Simulation summary

When a Zn atom (bonded to 4 O at 1.94 to 2.14 Å) in non-crystalline InGaZnO4 formed by cooling at 270 kelvin per picosecond (quenched sample no. 3, free of defects) is calculated with HSE06 on r2SCAN geometries (remark: such values missed their lab check; a learned potential made the glass), the quadrupole coupling C_Q of ⁶⁷Zn is 16.7 MHz.